First-principles data

Task: estimate the PBEsol result for Hg3SeTe2 (P63mc) (remark: doubtful: two programs disagree under PBEsol; metallic, and in good metals electrons carry most of the heat; the lattice part leaves out scattering by electrons, so may be too high).
Answer: mean κ_lat (T = 300 K) 0.793 W/(m·K), phonon thermal conductivity along the c-axis at 300 K 0.828 W/(m·K) and mean κ_lat of the monoisotopic crystal at T = 300 K 0.794 W/(m·K)

Task: estimate the AM05 result for GaY₂Ag (Fm-3m).
Answer: volume per atom 22.8 Å3/atom

Task: estimate the PET-OMat-S (machine-learned potential) result for CaRu₂SiP (I4mm).
Answer: K_0 118 GPa

Q: What does PET-MAD-S 1.6 (machine-learned potential) give for Ti8PbGe3 (Imm2) (at 7.5 GPa)?
A: The softest optical mode frequency at q = 0 (negative if unstable) is 87.77 1/cm.

Q: What does LDA give for KLiCdS₂ (I-4m2) (cell parameters taken from KLiZnS₂)?
A: The calculated electronic band gap is 2.23 eV.

Task: estimate the PET-OMAD-S (machine-learned potential) result for Sc₃InAl₂N₆ (P-3m1) (remark: without LO-TO splitting).
Answer: highest optical phonon frequency at Γ 683 1/cm

Q: What does BEEF-vdW give for HfMo3Se2Te6 (P3m1)?
A: The calculated electronic band gap is 0.00 eV.

Q: What does r²SCAN give for Sr₂CoAuC (P4/mmm)?
A: The N(E) within ~0.2 eV of E_F is 0.419 states/eV per atom.